HSE06 hybrid DFT gives a $\mathrm{Sn_{In}}$ center (next to 2 As and 2 P) in triclinic In$_2$Ga$_5$P$_6$As (P1, No. 1) (1/4 substitution) (remark: doubtful) a ΔE$_{sub}$ of 1.66 eV.
HSE06 hybrid DFT predicts that a $\mathrm{Pd_{Sn}}$ center in rutile SnO$_2$ (P4$_2$/mnm, No. 136) (1/8 substitution) has a ΔE$_{sub}$ of 4.52 eV.
HSE06 hybrid DFT predicts that Sn substituting for Si in Hf3Si2 (P4/mbm) (1 in 12) has a ΔE$_{sub}$ of 1.59 eV.
PET-OMat-S+D3(BJ) (machine-learned potential) predicts that Zn substituting for B (site 2 of 2) in GaBP2 (P3m1) (1 in 8) has a ΔE$_{sub}$ of 0.41 eV.
HSE06 hybrid DFT predicts that a $\mathrm{Bi_{Sb}}$ center in tetragonal Y$_2$Sb (I4/mmm, No. 139) (1/10 substitution) has a ΔE$_{sub}$ of 0.58 eV.
PET-OMat-S (machine-learned potential) gives a $\mathrm{Nb_{Mo}}$ center (6-fold site) in hexagonal Mo$_3$C$_2$Si (P6$_3$/mmc, No. 194) (1/24 substitution) a ΔE$_{sub}$ of -1.24 eV.
HSE06 hybrid DFT predicts that Se substituting for Po in Pb2Bi2S3Po2 (P-3m1) (1 in 8) (remark: doubtful: it includes the strain energy of another functional's geometry) has a ΔE$_{sub}$ of -0.34 eV.
r²SCAN+SOC gives a $\mathrm{W_{V}}$ center in rhombohedral Hf$_2$Nb$_2$VC$_5$ (R3m, No. 160) (1/4 substitution) (remark: doubtful: it includes the strain energy of another functional's geometry) a ΔE$_{sub}$ of 0.78 eV.
DFT (PBEsol) predicts that a $\mathrm{Zn_{Ag}}$ center in tetragonal TiAg$_2$Al$_9$ (P4/mmm, No. 123) (1/8 substitution) has a ΔE$_{sub}$ of -0.14 eV.
HSE06 hybrid DFT gives V substituting for Os in Rb2OsF2Br4 (C2/m) (1 in 4) (remark: doubtful: it includes the strain energy of another functional's geometry) a ΔE$_{sub}$ of -4.66 eV.
r2SCAN meta-GGA gives a $\mathrm{Zn_{Li}}$ center (site 2 of 3) in rhombohedral Li$_7$TaO$_6$ (R3, No. 146) (1/14 substitution) a ΔE$_{sub}$ of 3.99 eV.
DFT (PBEsol) gives a $\mathrm{As_{Te}}$ center (5-fold site) in orthorhombic Na$_2$PtTe$_2$ (Cmc2$_1$, No. 36) (1/12 substitution) a ΔE$_{sub}$ of 1.07 eV.